DFT results

| formula | space group | system | functional | distance between the In-P neighbours that the load stretches most (at 17.5% shear strain) [Å] | distance between the In-P neighbours that the load stretches most (at 21% shear strain) [Å] | distance between the In-P neighbours that the load stretches most (at 24.5% shear strain) [Å] | distance between the In-P neighbours that the load stretches most (at 28% shear strain) [Å] | distance between the In-P neighbours that the load stretches most (at 31.5% shear strain) [Å] | distance between the In-P neighbours that the load stretches most (at 35% shear strain) [Å] |
|---|---|---|---|---|---|---|---|---|---|
| InP (indium(III) phosphide) | P63mc, #186 | wurtzite, (0001)[1-100] shear, all other stress components relaxed | r2SCAN meta-GGA | 2.594 | 2.611 | 2.629 | 2.652 | 2.685 | 2.733 |